(100) TaBa₂S₂Se₂ surface (I4/mmm, #139), 7.2 Å thick; r2SCAN; surface energy: 0.61 J/m2
WIr5Al4 (P4/mmm), (110) surface, 4.1 Å film; PBEsol; surface energy: 2.68 J/m2
(101̄0) In₂Sc₃Mg surface (P3̄m1, #164), 4.3 Å thick; HSE06 (remark: doubtful: it includes the strain energy of another functional's geometry); surface energy: 1.26 J/m2
(110) OsRuTe₄ surface (P2/m, #10), 12.8 Å thick; PET-OMAD-S (machine-learned potential); surface energy: 0.90 J/m2
(001) AgAu₅Pd₆ surface (P2/m, #10), 13.7 Å thick; r2SCAN; surface energy: 1.20 J/m2
InSeO3F (P-1), (100) surface, 8.2 Å film; LDA (remark: doubtful: it includes the strain energy of another functional's geometry); surface energy: 0.47 J/m2
(100) SnZrO₄ surface (I4̄m2, #119), 5.9 Å thick; PET-MAD-S 1.6+D3(BJ) (machine-learned potential); surface energy: 1.23 J/m2
(100) Y₅CS₅ surface (C2/m, #12), 11.5 Å thick; r2SCAN; surface energy: 1.38 J/m2
(010) Ga₂Zn₂Cu₇ surface (Imm2, #44), 5.4 Å thick; MACE-MPA-0 (machine-learned potential); surface energy: 1.07 J/m2
(010) AgTeI surface (C2/m, #12), 8.4 Å thick; PBEsol; surface energy: 0.37 J/m2
W4Mo3 (R3m), (11-20) surface, 11.1 Å film; HSE06 (remark: doubtful: it includes the strain energy of another functional's geometry); surface energy: 3.57 J/m2
(110) NbTa₈ surface (I4/mmm, #139), 20.9 Å thick; mBEEF (remark: doubtful: it includes the strain energy of another functional's geometry); surface energy: 2.43 J/m2